First-principles data

PET-OMat-S+D3(BJ) (machine-learned potential) run on WSeTe, sheet, two layers, parallel, Te over W finished: bilayer E_bind per unit area = 0.556 J/m²
optB88-vdW run on ZrS2, sheet, double layer, interlayer rotation 180°, S–S eclipsed across the interface finished: bilayer E_bind per unit area = 0.271 J/m²
CHGNet 0.3.0+D3(BJ) (machine-learned potential) run on MoTe2, sheet, double layer, interlayer rotation 180°, Te–Te eclipsed across the interface finished: bilayer E_bind per unit area = 0.466 J/m²
rev-vdW-DF2 run on GaS, sheet, parallel-stacked bilayer, S on top of S finished: bilayer E_bind per unit area = 0.165 J/m²